Formula; Space group; Method; Isotropic shear modulus μ (Hill approximation) [GPa]; Modulus of elasticity (Hill average) [GPa]; Elastic stiffness c11 [GPa]; Elastic stiffness c12 [GPa]; Elastic stiffness c13 [GPa]; Elastic stiffness c33 [GPa]
Ca5Mg4Al; P4/mmm; PET-OMAD-S (machine-learned potential); 15.82; 39.87; 37.13; 23.25; 23.12; 36.27